r2SCAN meta-GGA gives Sn$_{3}$Ni$_{4}$MgY$_{2}$ (P$\bar{4}$m2) an unscreened free-electron (Drude) plasma energy of 3.97 eV, a minimum unscreened plasma energy over polarizations of 3.32 eV, a lowest plasmon energy ħω_pl of 14.46 eV, a plasmonic figure of merit −ε′/ε″ at 633 nm of 0.43, a solar absorptance at zero transmittance of 42 % and a visible light transmittance of a 10 nm film of 43 %.

r2SCAN meta-GGA gives Cs2KAsO4 (P21/m) an E(VB) − E(VB−1) of 0.00 eV.

r2SCAN meta-GGA predicts that Zn$_{2}$Ca$_{2}$Ge (C2/m) has an average Bader volume per Ca atom of 15.2 Å^3, an average Bader volume per Zn atom of 25.5 Å^3 and an average Bader volume per Ge atom of 32.8 Å^3.

r2SCAN with spin–orbit coupling predicts that Sc$_{2}$Tl$_{3}$SbS$_{6}$ (C2/m) has a spin splitting of the valence band of 0.00 meV, a valence-band spin-splitting coefficient α of 0.00 eV Å, a conduction band spin-splitting energy of 0.00 meV and a spin-splitting coefficient α$_{CB}$ of 0.00 eV Å.

r2SCAN+rVV10 shifted to the HSE06 gap gives Er$_{2}$Te$_{5}$O$_{13}$ (P$\bar{1}$) (remark: 4f levels left out) an absorption threshold for vertical transitions at α = 1 μm⁻¹ of 4.29 eV, a calculated excess of the optical onset over the energy gap of 0.12 eV, an absorption threshold for vertical transitions at α = 10 μm⁻¹ of 4.47 eV, a coefficient of direct absorption for 589 nm light of 0.00 per μm and a maximum theoretical PV efficiency for a 0.5-micrometer-thick absorber (direct absorption only) of 0.0 %.

r2SCAN meta-GGA predicts that Mn$_{2}$Sc$_{6}$Sb (Immm) has a largest on-site spin moment (sphere-integrated) of 3.14 μ_B.

r2SCAN meta-GGA gives Ga$_{9}$Ni$_{2}$Y$_{3}$ (Immm) an average Bader volume per Y atom of 15.7 Å^3, an average Bader volume per Ni atom of 15.4 Å^3 and an average Bader volume per Ga atom of 18.4 Å^3.

r2SCAN meta-GGA predicts that GaCu$_{2}$Pd$_{6}$ (Fmmm) has a plasma frequency of 5.77 eV, an rms Fermi velocity ⟨v_F²⟩^(1/2) of 6.71 ×10⁵ m/s, a ρλ of 10.8 ×10⁻¹⁶ Ω m², a lowest Drude plasma frequency of 5.65 eV, a largest intraband plasma frequency of 5.86 eV and a resistivity–mean free path product along the best axis of 10.5 ×10⁻¹⁶ Ω m².

r2SCAN meta-GGA predicts that TaRu2P (Pnma) has a Ta 5d PDOS per atom integrated over occupied states of 4.0, an occupied Ta 5d band center relative to the Fermi level of -2.93 eV, a Ru 4d PDOS per atom integrated over occupied states of 7.2, an occupied Ru 4d band center relative to the Fermi level of -3.15 eV, a P 3p PDOS per atom integrated over occupied states of 3.4 and an occupied P 3p band center relative to the Fermi level of -5.73 eV.

r2SCAN meta-GGA gives Sr2CrPaS6 (P21/c) an electron effective mass m$_{n}$* (density of states) of 8.9 mₑ, a conduction-band effective DOS at room temperature of 6.6e+20 cm^-3, a separation between the lowest conduction band and the next one of the same spin of 0.02 eV, an effective mass of holes of 2.6 mₑ, a valence band DOS mass of 3.8 mₑ and an effective valence band density of states (300 K) of 1.8e+20 cm^-3.

r2SCAN+rVV10 gives La$_{5}$Te$_{5}$S$_{2}$ (C2/m) a D(E$_{F}$) with spin-orbit interaction of 0.18 per eV per atom.

r2SCAN meta-GGA predicts that La3Co3Ga (Cmcm) has a La 5d PDOS per atom integrated over occupied states of 2.3, an occupied La 5d band center relative to the Fermi level of -1.86 eV, a La 4f PDOS per atom integrated over occupied states of 0.2, an occupied La 4f band center relative to the Fermi level of -1.35 eV, a Co 3d PDOS per atom integrated over occupied states of 7.8 and an occupied Co 3d band center relative to the Fermi level of -2.14 eV.